rhombohedral Bi2Sn3Te6 (R-3m, rhombohedral) | HSE06 | theoretical least direct gap: 0.61 eV | theoretical band gap with spin-orbit coupling: 0.07 eV | density: 6.88 g/cm³ | energy above competing phases: 3 meV/atom
double perovskite Sr2ErMoO6 | HSE06 (remark: 4f levels left out) | theoretical least direct gap: 1.33 eV